Computed values

Formula, Symmetry, System, Functional, Result
trigonal Mg2GeO4, P-3m1, +0.8% uniaxial strain along [11-20], r2SCAN+D3(BJ), orientationally averaged effective hole mass (harmonic average) 7.638 m_e
tetragonal PtMn3, P-4m2, -2.25% biaxial strain in the (001) plane, PBEsol, unit-cell parameter a 3.578 angstrom; unit-cell parameter c 3.832 angstrom; mass density 12.19 g/cc; average nearest-neighbor distance 2.532 angstrom; min. Mn–1NN distance 2.530 angstrom; maximum distance from Mn to its first-shell neighbors 2.679 angstrom